| compound | case | method | remark | result |
|---|---|---|---|---|
| the gas-phase reaction InH2(iPr) → InH2 + iPr | - | a collision-limit estimate on ωB97M(2)//PBE0-D3(BJ) | not checked against measurements | log10(k∞,max/s⁻¹) at 200 °C -7.3; log10(k∞,max/s⁻¹) at 300 °C -2.9; log10(k∞,max/s⁻¹) at 400 °C 0.2 |
| Ge_Al substitutional defect at the 180° DW on (10-10) in wz-AlN | the zigzag inversion boundary IDB*, charge +1, one defect per 93 Å² of wall | LDA on r²SCAN+rVV10 geometries | not checked against measurements; uncorrected for its images' field, which can attract the wall | binding energy between defect and domain wall, E_b > 0 for attraction 0.015 eV; abs(ΔE) between the two domains 0.000 eV |